According to PBEsol, MgNb2O6 (space group No. 162) (at the lattice parameters of MgV2O6) (remark: doubtful) has a CBM effective mass of 1.31 m0.
According to PBEsol, Zr2Se3 (space group No. 148) has a ΔEf of -1.4 eV/atom.
According to TM, SbAlPAs (space group No. 109) has a calculated VBM–CBM gap of 0.0 eV.
According to HSE06+D3, Hf3PtS2Se6 (space group No. 10) (+1% uniaxial deformation along [010]) has a calculated lowest direct band-gap energy E_dir of 0.964 eV, a strain energy of 0.946 meV per atom and a tension-positive uniaxial stress of 1.312 GPa.
According to PBEsol, CaNa2I4 (space group No. 12) has an average nearest-neighbor distance at the 8-coordinate Na site of 3.375 angstrom.
At the HSE06 level, Pb5SnSe6 (space group P-3m1) shows a calculated lowest direct band-gap energy E_dir of 0.559 eV.
At the HSE06 level, Pd6CuAuIn2 (space group No. 2) shows a N(E) within ~0.4 eV of EF of 0.273 states/eV per atom.
According to LDA, K2Ga2As3 (space group No. 14) has a CBM effective mass of 0.13 m0.
According to PBEsol+DMFT, quaternary Heusler CrFeCoGe (under biaxial strain of -0.8% in the (001) plane) has a largest lasting magnetic moment of any d shell in the paramagnetic regime of 2.195 Bohr magnetons and a max. instantaneous d moment of 2.777 Bohr magnetons.
According to HSE06, CdZn2SeTe2 (space group No. 156) has a calculated VBM–CBM gap of 1.0 eV.
According to HSE06, Ba2FePbO6 (space group Fm-3m) (at 6 GPa) (remark: not the ground state) has a N(E) within ~0.2 eV of EF of 0.089 states/eV per atom, a spin polarisation in the vicinity of the Fermi level of 100 % and a maximum local spin moment of 3.621 Bohr magnetons.
According to LDA, InAl4N2As3 (space group No. 160) (at the lattice parameters of InGa4N2As3) has a N(E) within ~0.2 eV of EF of 0.072 states/eV per atom.
At the AM05 level, eta-Cu2In shows a ΔEf of 0.1 eV/atom. Experimentally, it has a formation enthalpy of -24 kJ/mol (η).
At the PBEsol level, KSbF6 (space group No. 225) (+1% uniaxial deformation along [001]) shows a cell volume per atom of 23 Å3/atom.
According to HISS, Ag2Au6GeSb (space group No. 5) (at the lattice parameters of Ag2Au6InSb) has a calculated VBM–CBM gap of 0.0 eV.
At the PBEsol+SOC level, HfTa2SiC4 (space group No. 156) shows a N(E) within ~0.2 eV of EF of 0.523 states/eV per atom.
At the HSE12 level, BaAgCuAs2 (space group No. 129) shows a calculated VBM–CBM gap of 0.0 eV.
According to r²SCAN, WFe2Ni (space group No. 123) has a ΔEf of 0.2 eV/atom.
According to PET-MAD-S 1.6 (machine-learned potential), Zr3NbTi2Ge4 (space group Amm2) (+1.6% biaxial strain in the (100) plane, other dimensions held) has a strain energy of 8.098 meV per atom and an avg. in-plane stress (+ = tension) of 4.362 GPa.
At the PET-MAD-S 1.6 (machine-learned potential) level, Cs2Rb2HgSb2 (space group No. 166) (under biaxial strain of -1% in the (0001) plane) shows a strain energy of 0.451 meV per atom and an avg. in-plane stress (+ = tension) of -0.128 GPa.
According to PBEsol, NpAlGa (space group No. 191) (ordered P6/mmm structure with 40% unlike-atom pairs) has a N(E) within ~0.4 eV of EF of 1.564 states/eV per atom, a spin polarisation in the vicinity of the Fermi level of 39.49 %, a maximum local spin moment of 3.084 Bohr magnetons and a relative energy vs. the P6/mmm ordering with 20% heteroatomic pairs of 0.278 meV per atom.
At the HSE06 level, TlRhS2 (space group No. 160) shows a ΔEf of -0.6 eV/atom.
At the LDA level, CaPtGe2 (space group No. 166) shows a calculated VBM–CBM gap of 0.0 eV.
At the PBEsol level, BaPbHgO2Br2 (space group No. 8) shows a min. optical phonon freq. at Γ (imag. as negative) of 49.04 1/cm, an average high-frequency dielectric constant of 4.940 and a direction-averaged n(0) of 2.223.